Computed values

compound & space group & system & functional & remark & electron effective mass m* [m_0] \\
\hline
ordered Mg$_{0.5}$Cd$_{0.5}$S & P3m1, trigonal & lattice fixed to that of MgZnS$_{2}$ & GGA-PBEsol & - & 0.21 \\
Cu$_{2}$CdSiSe$_{3}$Te & Cm, monoclinic & - & LMBJ & - & 0.17 \\
RaPbCl$_{6}$ (radium lead chloride) & R$\bar{3}$, rhombohedral & lattice fixed to that of RaSnCl$_{6}$ & HSE06 & - & 0.64 \\
CSe$_{2}$ & P4$_{2}$/mnm, tetragonal & - & GLLB-SC & - & 1.40 \\
Cs$_{2}$HgSe$_{2}$ (cesium mercury selenide) & C2/m, monoclinic & - & AM05 & - & 0.37 \\
LiH$_{3}$O$_{2}$ & C2/m, monoclinic & -0.75% equibiaxial strain in (001) & r2SCAN+D4 & - & 0.56 \\
WMoS$_{3}$Se & - & two-dimensional crystal, in-plane uniaxial ε = -1%, ⊥ shortest lattice translation & mTASK & - & 0.38 \\
C$_{4}$H$_{4}$N$_{8}$ & P2$_{1}$/c, monoclinic & under an applied pressure of 6 GPa & PBEsol+D3(BJ) & - & 1.29 \\
Ca$_{2}$Ta$_{2}$O$_{7}$ (calcium tantalum oxide) & Fd$\bar{3}$m, cubic & uniaxially strained by +1.6% along [111], zero transverse strain & r²SCAN & - & 0.72 \\
C$_{10}$H$_{8}$N$_{2}$S & P$\bar{1}$, triclinic & - & r2SCAN+D3(BJ) & - & 2.60 \\
K$_{2}$Ti$_{4}$O$_{9}$ (potassium titanium oxide) & C2/m, monoclinic & - & r2SCAN+D3(BJ) & - & 2.53 \\
NaC$_{9}$H$_{7}$O$_{7}$ & P$\bar{1}$, triclinic & -1% axial strain in the [001] direction & GGA-PBEsol & doubtful: two programs disagree under PBEsol & 6.47 \\